Calculated properties

tetragonal YTiRuAg (P4mm), at the lattice parameters of YScRuAg / GGA-PBEsol / electron-phonon resistivity at 300 K: 43.3 uOhm cm
trigonal V5WC3 (P3m1) / r²SCAN / electron-phonon resistivity at 300 K: 25.8 uOhm cm
tetragonal HfIrCu2 (P4/mmm) / GGA-PBEsol / electron-phonon resistivity at 300 K: 25.8 uOhm cm
rhombohedral Sc3C (R-3c) / r²SCAN (remark: doubtful) / electron-phonon resistivity at 300 K: 317.1 uOhm cm